Computed values

Formula & Symmetry & System & experimental value & Method & Calculated band gap [eV] \\
\hline
wurtzite beryllium selenide (11$\bar{2}$0) surface & P6$_3$mc, #186 & 3.7 Å film & bulk BeSe (adamantine, F-43m): band gap 4.3 eV (300 K) & rSCAN & 4.26 \\